hybrid DFT (HSE06) gives interstitial F in bixbyite diindium trioxide (remark: a lower state may be missing; the carriers may be the host's own; a charge may not be stable; the host's gap may be too narrow; this method missed its lab check) a donor level (0/+) above E_v of 0.31 eV and a donor level (0/+) below E_c of 2.29 eV. hybrid DFT (HSE06) gives In on Si's site next to a vacancy of Si in diamond cubic Si (Fd-3m) (net spin 1 μB at charge 0 and 2 μB at charge -1) (remark: it has rearranged away from the named sites; the spin is unsure) an acceptor level (-/0) above E_v of 0.59 eV and an acceptor level (-/0) below E_c of 0.55 eV. DD-r2SCAN gives interstitial H in cubic indium monophosphide (F-43m, No. 216) (N↑ − N↓ equivalent to 1 μB at q = 0 and 0 μB at q = -1, higher-lying local minimum at q = 0) (remark: one charge is never the lowest (negative U)) an acceptor level (-/0) above E_v of 0.57 eV and an acceptor level (-/0) below E_c of 0.90 eV. r2SCAN+rVV10 + SOC predicts that In-for-Bi substitution in a freestanding monolayer of BiOCl (remark: such values missed their lab check) has a transition level (0/2+) above E_v of -0.25 eV, a transition level (0/2+) below E_c of 3.09 eV, a Fermi-level position of the +2/0 charge-state transition, with the vacuum level as zero of -7.98 eV, a transition level (2-/0) above E_v of 2.94 eV, a transition level (2-/0) below E_c of -0.09 eV and a Fermi-level position of the 0/-2 charge-state transition, with the vacuum level as zero of -4.80 eV. DD-RSH-CAM predicts that Si substituting for N in ordered In0.125Al0.875N (Cm, No. 8) (chemically ordered alloy, 2a site, 4 Al neighbors, mean bond length 1.94 Å) (remark: this method missed its lab check) has a donor level (0/+) above E_v of 2.45 eV, a donor level (0/+) below E_c of 2.77 eV, an acceptor level (-/0) above E_v of 3.13 eV and an acceptor level (-/0) below E_c of 2.10 eV. DD-RSH-CAM predicts that interstitial Mn in 4H-carborundum (remark: a lower state may be missing; less sure for a partly filled d or f shell; this method missed its lab check) has a transition level (0/2+) above E_v of 2.44 eV and a transition level (0/2+) below E_c of 0.90 eV. HISS gives interstitial Ti in beta-Si3N4 (P63/m) (net spin 2 μB at charge +2 and 3 μB at charge +1) (remark: this method missed its lab check) a double donor level (+/2+) above E_v of 3.37 eV and a double donor level (+/2+) below E_c of 3.25 eV. HSEsol predicts that interstitial H in red copper oxide (Pn-3m, No. 224) (global-minimum configuration found for each charge state) (remark: not checked against measurements) has a donor level (0/+) above E_v of 0.70 eV, a pressure coefficient of ε(+1/0) − E_V of -25 meV/GPa and a pressure coefficient of the energy separation from the (+1/0) level up to the CBM of 48 meV/GPa. hybrid DFT (HSE06) predicts that interstitial O in amorphous InGaZnO4 (cooled at 3 K/ps) (at a site where it rests at charge 0 as a peroxide ion, with O bonded to Ga at 2.02 Å, In at 2.22 Å, and O bonded to In at 2.16 Å, In at 2.24 Å) (remark: a learned potential made the glass; not checked against measurements, and a related check on crystals missed; one site in one model) has a transition level (2-/0) above E_v of 1.70 eV. hybrid DFT (HSE06) predicts that Ag on Ga's site in β-Ga2O3 (C2/m) (on the Ga site with 6 O neighbours at a mean 2.00 Å, net spin 2 μB at charge 0 and 1 μB at charge -1) has an acceptor level (-/0) above E_v of 2.29 eV and an acceptor level (-/0) below E_c of 1.91 eV. r2SCAN+rVV10 predicts that free-standing 1T-SnS2 monolayer with Be at the Sn site (remark: such values missed their lab check) has a transition level (2-/0) above E_v of 1.85 eV, a transition level (2-/0) below E_c of 0.10 eV and a Fermi-level position of the 0/-2 charge-state transition, with the vacuum level as zero of -5.26 eV. hybrid DFT (HSE06) predicts that As substituting for N adjacent to a Ga monovacancy in hexagonal gallium mononitride (total magnetic moment 1 μB for q = -2 and 0 μB for q = -3) has a triple acceptor level (3-/2-) above E_v of 3.00 eV and a triple acceptor level (3-/2-) below E_c of 0.21 eV.